Formula & Symmetry & Functional & Result \\
\hline
tetragonal BaMgCu & I4/mmm & r2SCAN meta-GGA & Ba 5d partial density of states at the Fermi level per eV per Ba atom 1.31; Cu 3d partial density of states at the Fermi level per eV per Cu atom 0.066 \\
monoclinic Mg$_2$Ag$_5$Au$_5$ & C2/m & r2SCAN meta-GGA & cell volume per atom 17 Å³ per atom \\